Simulation summary

r2SCAN+rVV10 gives monoclinic AlAtBr6 (space group No. 4) a mean net atomic charge of Al from Bader analysis of 2.35 e, a mean net atomic charge of At from Bader analysis of 1.02 e and a mean net atomic charge of Br from Bader analysis of -0.56 e.

r²SCAN gives BaRh2SnP (space group I4mm) a mean net atomic charge of Ba from Bader analysis of 1.29 e, a mean net atomic charge of Rh from Bader analysis of -0.42 e, a mean net atomic charge of Sn from Bader analysis of -0.03 e and a mean net atomic charge of P from Bader analysis of -0.43 e.

r²SCAN predicts that trigonal Y2ZrIr3 (space group No. 164) has a mean net atomic charge of Y from Bader analysis of 1.69 e, a mean net atomic charge of Zr from Bader analysis of 1.76 e and a mean net atomic charge of Ir from Bader analysis of -1.71 e.

r2SCAN+U predicts that GaAl2VO6 (space group R3) has a mean net atomic charge of Ga from Bader analysis of 2.00 e, a mean net atomic charge of Al from Bader analysis of 2.59 e, a mean net atomic charge of V from Bader analysis of 1.95 e and a mean net atomic charge of O from Bader analysis of -1.52 e.

r2SCAN+rVV10 gives GaGeSb (space group P-3m1) a mean net atomic charge of Ga from Bader analysis of 0.26 e, a mean net atomic charge of Ge from Bader analysis of 0.02 e and a mean net atomic charge of Sb from Bader analysis of -0.28 e.

r²SCAN gives cubic CaPt4Ge12 (space group No. 204) a mean net atomic charge of Ca from Bader analysis of 1.46 e, a mean net atomic charge of Pt from Bader analysis of -1.00 e and a mean net atomic charge of Ge from Bader analysis of 0.21 e.

r²SCAN gives Cd5(BO3)3Cl (space group Cm) a mean net atomic charge of Cd from Bader analysis of 1.36 e, a mean net atomic charge of B from Bader analysis of 2.41 e, a mean net atomic charge of O from Bader analysis of -1.49 e and a mean net atomic charge of Cl from Bader analysis of -0.61 e.

r²SCAN gives trigonal RhPd7Pt4 (space group No. 164) a mean net atomic charge of Rh from Bader analysis of 0.07 e, a mean net atomic charge of Pd from Bader analysis of 0.05 e and a mean net atomic charge of Pt from Bader analysis of -0.11 e.

r²SCAN predicts that orthorhombic Pt2AuZn6 (space group No. 71) has a mean net atomic charge of Pt from Bader analysis of -1.09 e, a mean net atomic charge of Au from Bader analysis of -0.85 e and a mean net atomic charge of Zn from Bader analysis of 0.50 e.

r²SCAN predicts that LaAu2In4 (space group Pnma) has a mean net atomic charge of La from Bader analysis of 1.44 e, a mean net atomic charge of Au from Bader analysis of -1.23 e and a mean net atomic charge of In from Bader analysis of 0.25 e.

r²SCAN gives rhombohedral Au6Zn8Ge (space group No. 148) a mean net atomic charge of Au from Bader analysis of -0.81 e, a mean net atomic charge of Zn from Bader analysis of 0.56 e and a mean net atomic charge of Ge from Bader analysis of 0.38 e.

r²SCAN predicts that CaPd7Sb2 (space group I4/mmm) has a mean net atomic charge of Ca from Bader analysis of 1.33 e, a mean net atomic charge of Pd from Bader analysis of -0.36 e and a mean net atomic charge of Sb from Bader analysis of 0.60 e.

r²SCAN predicts that BaMg11Pd (space group C2/m) has a mean net atomic charge of Ba from Bader analysis of 1.01 e and a mean net atomic charge of Pd from Bader analysis of -5.18 e.

r²SCAN predicts that PtVS2 (space group P63/mmc) has a mean net atomic charge of Pt from Bader analysis of 0.13 e, a mean net atomic charge of V from Bader analysis of 1.38 e and a mean net atomic charge of S from Bader analysis of -0.75 e.

r2SCAN+rVV10 gives monoclinic Ag5Te6 (space group No. 12) a mean net atomic charge of Ag from Bader analysis of 0.15 e and a mean net atomic charge of Te from Bader analysis of -0.13 e.

r2SCAN+rVV10 gives monoclinic RePO3Cl6 (space group No. 14) a mean net atomic charge of Re from Bader analysis of 2.70 e, a mean net atomic charge of P from Bader analysis of 3.25 e, a mean net atomic charge of O from Bader analysis of -0.95 e and a mean net atomic charge of Cl from Bader analysis of -0.52 e.

r²SCAN predicts that tetragonal ordered CoGa0.75Al0.25 (space group No. 123) has a mean net atomic charge of Co from Bader analysis of -0.73 e, a mean net atomic charge of Ga from Bader analysis of 0.30 e and a mean net atomic charge of Al from Bader analysis of 2.01 e.

r2SCAN+rVV10 predicts that monoclinic C20H14F2 (space group No. 14) has a mean net atomic charge of C from Bader analysis of 0.03 e, a mean net atomic charge of H from Bader analysis of 0.05 e and a mean net atomic charge of F from Bader analysis of -0.70 e.

r²SCAN gives orthorhombic KSmF4 (space group No. 62) a mean net atomic charge of K from Bader analysis of 0.89 e, a mean net atomic charge of Sm from Bader analysis of 2.39 e and a mean net atomic charge of F from Bader analysis of -0.82 e.

r²SCAN gives trigonal EuAs2O6 (space group No. 162) a mean net atomic charge of Eu from Bader analysis of 1.78 e, a mean net atomic charge of As from Bader analysis of 2.81 e and a mean net atomic charge of O from Bader analysis of -1.24 e.

r²SCAN gives Pt5GaSi (space group P4/mmm) a mean net atomic charge of Pt from Bader analysis of -0.53 e, a mean net atomic charge of Ga from Bader analysis of 1.02 e and a mean net atomic charge of Si from Bader analysis of 1.64 e.

r²SCAN predicts that hexagonal KCe2N3 (space group No. 194) has a mean net atomic charge of K from Bader analysis of 0.77 e, a mean net atomic charge of Ce from Bader analysis of 1.99 e and a mean net atomic charge of N from Bader analysis of -1.58 e.

r²SCAN gives rhombohedral SrBi2O3(TeO3) (space group No. 146) a mean net atomic charge of Sr from Bader analysis of 1.65 e, a mean net atomic charge of Bi from Bader analysis of 1.89 e, a mean net atomic charge of Te from Bader analysis of 2.33 e and a mean net atomic charge of O from Bader analysis of -1.29 e.

r²SCAN gives orthorhombic Pa3UN7 (space group No. 63) a mean net atomic charge of Pa from Bader analysis of 2.63 e, a mean net atomic charge of U from Bader analysis of 2.54 e and a mean net atomic charge of N from Bader analysis of -1.49 e.

r²SCAN predicts that orthorhombic La2Mg2Ag9In (space group No. 21) has a mean net atomic charge of La from Bader analysis of 1.53 e, a mean net atomic charge of Mg from Bader analysis of 1.53 e, a mean net atomic charge of Ag from Bader analysis of -0.66 e and a mean net atomic charge of In from Bader analysis of -0.15 e.

r²SCAN gives cubic ordered Ta0.5Nb0.5 (space group No. 221) a mean net atomic charge of Ta from Bader analysis of -0.10 e and a mean net atomic charge of Nb from Bader analysis of 0.10 e.

r2SCAN+U gives monoclinic Ta3VO8 (space group No. 8) a mean net atomic charge of Ta from Bader analysis of 2.84 e, a mean net atomic charge of V from Bader analysis of 1.64 e and a mean net atomic charge of O from Bader analysis of -1.27 e.

r2SCAN+rVV10 gives orthorhombic rubidium tetrachlorozincate (space group No. 62) a mean net atomic charge of Rb from Bader analysis of 0.88 e, a mean net atomic charge of Zn from Bader analysis of 1.15 e and a mean net atomic charge of Cl from Bader analysis of -0.73 e.

r2SCAN+rVV10 gives tetragonal Ag2AuSnTe4 (space group No. 121) a mean net atomic charge of Ag from Bader analysis of 0.11 e, a mean net atomic charge of Au from Bader analysis of -0.24 e, a mean net atomic charge of Sn from Bader analysis of 0.77 e and a mean net atomic charge of Te from Bader analysis of -0.19 e.

r²SCAN gives cubic ScTiNiCu (space group No. 216) a mean net atomic charge of Sc from Bader analysis of 1.53 e, a mean net atomic charge of Ti from Bader analysis of 1.25 e, a mean net atomic charge of Ni from Bader analysis of -1.53 e and a mean net atomic charge of Cu from Bader analysis of -1.24 e.

r2SCAN+rVV10 gives monoclinic CaIn6Bi2 (space group No. 12) a mean net atomic charge of Ca from Bader analysis of 1.33 e, a mean net atomic charge of In from Bader analysis of -0.03 e and a mean net atomic charge of Bi from Bader analysis of -0.57 e.

r²SCAN predicts that tetragonal Nb2Ru5CuB2 (space group No. 127) has a mean net atomic charge of Nb from Bader analysis of 1.40 e, a mean net atomic charge of Ru from Bader analysis of -0.44 e, a mean net atomic charge of Cu from Bader analysis of -0.03 e and a mean net atomic charge of B from Bader analysis of -0.28 e.